Computed values

We ran r²SCAN+rVV10 on Au1 H2 P1 [P4222] and found that its mass density is 6.20 g cm⁻³, its signed distance to the hull of all other phases (positive above) is -4 meV/atom and its atomisation energy per atom is 3.07 eV per atom.
We ran r2SCAN on Li5H4F [R3m] and found that its mass density is 0.98 g cm⁻³, its signed distance to the hull of all other phases (positive above) is 39 meV/atom and its atomisation energy per atom is 2.78 eV per atom.
We ran r2SCAN on BrCl [Aem2] and found that its mass density is 3.13 g cm⁻³, its signed distance to the hull of all other phases (positive above) is 20 meV/atom and its atomisation energy per atom is 1.38 eV per atom.
When LiCdVO4 [I-4] is calculated with r2SCAN, the mass density is 4.09 g cm⁻³, the signed distance to the hull of all other phases (positive above) is 65 meV/atom and the atomisation energy per atom is 4.84 eV per atom.